Simulation summary

At the HSE06 ΔSCF on r2SCAN+rVV10 geometries level, a C atom (in C2H5; bonded to 2 H and C, and to Si of the surface) of reacted AlEt3 (split into C4H10Al (on O) and C2H5 (on Si)) on a-SiO$_2$ (4.1 OH/nm²) (coverage 0.69 × 10¹⁴ cm⁻²) (remark: its lab check passed, but had no case like this; one small patch, and a learned potential made the glass; the surface is metastable, as it has a lower form; other products may be lower) shows a core-level C 1s binding energy (from the vacuum level of the adsorbate-free surface, calibrated to one measured line) of 290.05 eV.